- 4H-CSi, vanadium replacing Si, 4H polytype, quasi-cubic (k) Si site, charge -1, 2 unpaired electrons, no free-carrier scattering, 1e20 defects/cm³, averaged over directions: r²SCAN + T-matrix and Boltzmann transport (remark: this method missed its lab check on dopants that give free carriers; the defect's scattering is probably a little low; leaves out scattering by the defect's spin or reorientation) κ_L (300 K, defect IFC perturbation only) 273 W/m·K